Simulation summary

compound, space group, system, theory, remark, result, experiment
PdCo6AgIn4, Pmm2, -, DFT-PBE, -, formation energy 0.21 eV/atom, -
monoclinic MgCdZn₂O₄, Cm, -, MACE-MPA-0 (machine-learned potential), -, bulk modulus 106 GPa, -
orthorhombic Fe₂Co₂PtNi, Amm2, -, DFT (r2SCAN), -, theoretical band gap 0.00 eV, -
trigonal CdHgSe₂, P3m1, "(112̄0) facet, 6.5 Å film", DFT-PBEsol, -, ionization potential 5.69 eV, -
MnNiP2S6, C2, "neutral S vacancy (site 2 of 3), 30-atom cell", DFT-PBEsol, -, net spin moment of the cell 9 μB; largest spin moment on one atom 3.967 μB, -
orthorhombic AgLiS, Cmcm, "(100) facet, 9.0 Å film", DFT-PBE, -, theoretical smallest direct gap 1.996 eV, -
rocksalt ScAs, -, "neutral interstitial Li atom (Liᵢ), 32-atom cell, Sc-rich", LAK, doubtful: it includes the strain energy of another functional's geometry, formation energy 0.73 eV, -
rocksalt TiN, Fm3̄m, "Pb on the Ti site (Pb_Ti), 1 in 16", LAK, -, density of states within about 0.4 eV of the Fermi level 0.368 states/eV per atom, -
tetragonal In₂SbAs, P4̄m2, -, hybrid DFT (HSE06), doubtful: it includes the strain energy of another functional's geometry, energy of mixing from InSb and InAs in the F-43m structure 26.13 meV/atom, -
hexagonal Hg, P6₃/mmc, -, DFT-PBEsol, -, lattice constant c 5.409 Å; density 13.93 g/cm³, "Hg (rhombohedral A10, R-3m): density = 14.193 g/cm³ (234 K)"
rhombohedral AgLiCl₂, R3̄m, "(101̄0) facet, 4.3 Å film", HSE06@PBE, -, theoretical smallest direct gap 2.966 eV, -
Ti, -, "(0001) film, about 12 Å thick", DFT-PBE, -, work function 3.32 eV, -
C16 Zr₂Ni, I4/mcm, "(101) facet, 8.2 Å film", DFT-PBE, -, work function 3.52 eV, -
Li5AlO4, Pmmn, "(010) surface, 12.8 Å film", WC, -, ionization potential 4.77 eV, -
WVO4, Cmmm, "(100) surface, 13.3 Å film", DFT-PBE, -, mean distance to the nearest neighbour 1.903 Å; distance between the film's outermost nuclei 12.80 Å; shortest distance between two atoms 1.766 Å, -
tetragonal ZrCd₂, I4/mmm, "(110) facet, 8.8 Å film", DFT-PBEsol, -, density of states within about 0.2 eV of the Fermi level 0.865 states/eV per atom, -
trigonal MgZn₅O₆, P3m1, -, PBE0, -, theoretical widest gap near the Fermi level 3.471 eV; theoretical gap between filled and empty levels 3.471 eV, -
WS₂, -, two-dimensional structure, HSEsol, -, electron affinity 3.61 eV, -
orthorhombic NbMo₃S₈, Pmm2, "Fe on the Mo site (Fe_Mo) (site 1 of 3), 1 in 6", revTPSS, -, density of states within about 0.4 eV of the Fermi level 0.379 states/eV per atom; spin polarisation near the Fermi level 17.14 %; net spin moment of the cell 1.456 μB; largest spin moment on one atom 1.275 μB, -
hexagonal NbWSe₂Te₂, P6̄m2, "neutral Te antisite on the Se site (Te_Se), 24-atom cell, from the pure elements", vdW-DF-cx, doubtful: it includes the strain energy of another functional's geometry, formation energy 0.56 eV, -
monoclinic Hf₅CPN₃, Cm, -, DFT (r2SCAN), -, mean distance from N to its 6 nearest neighbours 2.335 Å; mean distance from P to its 6 nearest neighbours 2.442 Å, -
orthorhombic BN, Fmm2, "two-dimensional structure, 1 layer", hybrid DFT (HSE06), -, electron affinity 1.00 eV, "BN (cubic, F-43m): electron affinity = -0.3 eV"
rhombohedral ZnSiCS, R3m, "As on the C site (As_C), 1 in 7", DFT (r2SCAN), doubtful: it relaxed to a cell whose proportions differ from the given one's by over 8%, substitution energy -1.25 eV, -
trigonal HfZrCrN₃, P3m1, -, DFT-PBE, -, lattice constant a 3.174 Å; lattice constant c 7.452 Å, -